r2SCAN+D4 run on ordered K0.75Rb0.25Cl (Cmmm, orthorhombic) finished: static dielectric constant = 5
r2SCAN meta-GGA run on AsNa2PS4 (P1, triclinic), -1% uniaxial strain parallel to [001] finished: static dielectric constant = 7
r2SCAN meta-GGA run on CsPb2F5 (cesium lead fluoride) (I4/mmm, tetragonal), +0.8% uniaxial strain parallel to [100] finished: static dielectric constant = 21
DFT (PBEsol) run on Pb2SrS3 (P-3m1) (remark: doubtful) finished: static dielectric constant = 44